Formula & Symmetry & Method & Remark & Result \\
\hline
Mg-Zn-Ga compound Mg2Zn3Ga4 & No. 69 & r2SCAN meta-GGA & - & formation enthalpy -0.03 eV atom⁻¹ \\
manganese palladium telluride (MnPd14Te) & No. 38 & r2SCAN meta-GGA & - & manganese 3d occupation number per atom 5.4; occupied Mn 3d band center relative to the Fermi level -3.16 eV; palladium 4d occupation number per atom 9.3; occupied Pd 4d band center relative to the Fermi level -2.50 eV; tellurium 5s occupation number per atom 1.7; occupied Te 5s band center relative to the Fermi level -12.84 eV \\
Ta-Pd-Pt compound TaPdPt3 & No. 15 & r2SCAN meta-GGA & - & CIE 1976 lightness 78; CIELAB a* (+ red, − green) 1; b* coordinate in CIELAB colour space 0.00; chroma C* 1 \\
CdCoIO6 & No. 149 & r2SCAN meta-GGA & - & in-plane electron effective mass m*_ab 0.51 m0; effective mass of electrons along the crystallographic c axis 0.42 m0 \\
SrNi3P3 & Pm-3n & r2SCAN meta-GGA & - & imaginary dielectric function ε_2 (interband only) at 3 eV 4.3; imaginary dielectric function ε_2 (interband only) at 5 eV 6.6 \\
V6O11 & P-1 & r²SCAN+U & - & width of the fully spin-polarized energy window below the VBM 1.86 eV; spin splitting between the conduction band edges 0.81 eV \\
C8H7BrN2 & No. 14 & HSE06 hybrid DFT & - & calculated band gap 3.81 eV \\
BaPt2ZnGa & I-4m2 & r2SCAN meta-GGA & - & shear modulus 23.2 GPa; E 64.0 GPa; Poisson's ratio ν 0.38; ρ_calc 10.4 g/cc; bulk modulus of elasticity 88.8 GPa; Ranganathan–Ostoja-Starzewski anisotropy index 0.98 \\
K2VAs2 & Ibam & r²SCAN+rVV10 & - & n-type DOS effective mass 1.2 m0; effective density of states for electrons at T = 300 K 3.5e+19 cm^-3; CB1–CB2 separation within the CBM spin channel 0.70 eV; effective hole mass 0.33 m0; valence-band density-of-states effective mass 2.8 m0; effective density of states at the valence band edge at 300 K 1.2e+20 cm^-3 \\
Ca3Mg4O24Si8Sr & No. 3 & r²SCAN shifted to the HSE06 gap & - & refractive index at 589 nm for light polarized at 39° to a 1.66; index of refraction for b-polarized light (589 nm) 1.67; refractive index at 23° from [001] at a wavelength of 589 nm 1.69 \\
lithium hexachloroiridate(IV) & No. 58 & r2SCAN meta-GGA & - & effective density of states at the valence band edge at 300 K 2.3e+20 cm^-3; E(VB) − E(VB−1) in the spin channel of the valence-band maximum 0.00 eV; depth of the opposite-spin valence-band top below the VBM 0.13 eV \\
La-Pt-Cu compound La4PtCu3 & No. 25 & r2SCAN meta-GGA & metallic, and in good metals electrons carry most of the heat & K/G 5.34; longitudinal sound velocity 3.05 km s⁻¹; transverse sound velocity 1.18 km s⁻¹; average acoustic velocity 1.34 km s⁻¹; T_Debye 136 K; glass limit of κ_lat 0.35 W m⁻¹ K⁻¹ \\
AsBaSb & No. 38 & r²SCAN+rVV10 & - & barium 5p occupation number per atom 6.0; occupied Ba 5p band center relative to the Fermi level -13.37 eV; antimony 5s occupation number per atom 1.8; occupied Sb 5s band center relative to the Fermi level -8.68 eV; antimony 5p occupation number per atom 3.7; occupied Sb 5p band center relative to the Fermi level -2.03 eV \\
Ni-Au-In compound Ni2AuIn2 & No. 127 & r2SCAN meta-GGA & - & nearest-neighbour spacing d(Ni–Ni) 2.54 Å; shortest Ni–In distance 2.60 Å; shortest Ni–Au distance 2.70 Å \\
Ba2Ag2Au15 & R-3m & r2SCAN meta-GGA & - & Ba 5d partial density of states at the Fermi level per eV per Ba atom 0.28; Ag 4d partial density of states at the Fermi level per eV per Ag atom 0.018; Au 5d partial density of states at the Fermi level per eV per Au atom 0.058 \\
Po2Se & No. 186 & r²SCAN+rVV10 & - & n-type DOS effective mass 0.30 m0; effective density of states for electrons at T = 300 K 4.1e+18 cm^-3; energy difference between the first and second conduction bands 0.46 eV; effective hole mass 0.30 m0; valence-band density-of-states effective mass 1.4 m0; effective density of states at the valence band edge at 300 K 4.1e+19 cm^-3 \\
Ca2LaRhO6 & P21/c & r2SCAN meta-GGA & - & K/G 2.52; longitudinal sound velocity 6.09 km s⁻¹; transverse sound velocity 3.10 km s⁻¹; average acoustic velocity 3.48 km s⁻¹; T_Debye 434 K; glass limit of κ_lat 1.2 W m⁻¹ K⁻¹ \\
cesium potassium iron chloride (CsKFeCl4) & No. 4 & HSE06 hybrid DFT & - & maximum absolute site-projected moment within Fe spheres 3.46 μ_B \\
TlSe-type In0.5Ga0.5Se & No. 140 & r²SCAN+rVV10 & - & average atomic basin volume of indium from Bader analysis 25.4 Å3; average atomic basin volume of gallium from Bader analysis 13.8 Å3; average atomic basin volume of selenium from Bader analysis 30.6 Å3 \\
Y-Zn-Ga compound Y3Zn4Ga2 & No. 12 & r2SCAN meta-GGA & - & resistivity–mean free path product along the worst axis 17.5 ×10⁻¹⁶ Ω m² \\
aluminium oxide & No. 11 & r2SCAN meta-GGA & - & elastic constant C11 265 GPa; elastic constant C12 92.3 GPa; elastic constant C13 97.0 GPa; elastic constant C22 423 GPa; elastic constant C23 110 GPa; elastic constant C33 95.2 GPa \\
Pd-Au-Bi compound PdAuBi2 & No. 164 & r2SCAN meta-GGA & - & R at λ = 450 nm 62 %; R at λ = 550 nm 67 %; R at λ = 633 nm 71 %; R at λ = 650 nm 72 % \\
rubidium gold hydride (RbAuH3) & No. 139 & r2SCAN meta-GGA & - & CBM effective mass 0.50 m0 \\
Li-Rh-Pd-Tl compound Li4RhPdTl2 & No. 115 & r2SCAN meta-GGA & - & Re(ε) at 633 nm -9.2; imaginary part of the dielectric function at 633 nm 9.3 \\